[r2SCAN+D3(BJ)] triclinic AgCN₄H₄ (P-1): lattice parameter along the a axis = 5.634 Å, b lattice parameter = 5.952 Å, c-axis length = 6.344 Å
[r2SCAN] Cu5Al4 (I4/mmm): lattice parameter along the a axis = 7.873 Å, c-axis length = 3.735 Å
[r2SCAN] rhombohedral TlScK₂Br₆ (R3): lattice parameter along the a axis = 7.947 Å, c-axis length = 20.10 Å
[r2SCAN] triclinic Ag₃RbTe₂ (P-1): lattice parameter along the a axis = 4.607 Å, b lattice parameter = 9.095 Å, c-axis length = 9.304 Å
[r2SCAN] enargite-type copper selenophosphate, Te substitutional on P, 1 in every 4 substituted: lattice parameter along the a axis = 7.777 Å, b lattice parameter = 6.732 Å, c-axis length = 6.442 Å, average nearest-neighbor distance at the 4-coordinate dopant site = 2.670 Å, change in average atomic volume = 3.323 %
[r2SCAN] mitrofanovite Pt₃Te₄, Rh substitutional on Pt (next to 3 Pt and 3 Te), 16.7% Rh doping: lattice parameter along the a axis = 4.004 Å, average nearest-neighbor distance at the 6-coordinate dopant site = 2.658 Å, change in average atomic volume = -0.242 %
[r2SCAN] trigonal Al₂Ta₅TiC₄ (P-3m1), Si substitutional on C (next to 3 Ta and 3 Ti), 25% Si doping: lattice parameter along the a axis = 3.062 Å, c-axis length = 20.65 Å, average nearest-neighbor distance at the 6-coordinate dopant site = 2.717 Å, change in average atomic volume = 6.957 %
[r2SCAN] tetragonal Zn₂ZrMg (P4/mmm): lattice parameter along the a axis = 3.135 Å, c-axis length = 7.197 Å, volumetric mass density = 5.782 g/cm^3, mean nearest-neighbour (NN) spacing = 2.830 Å, closest atom–atom distance = 2.805 Å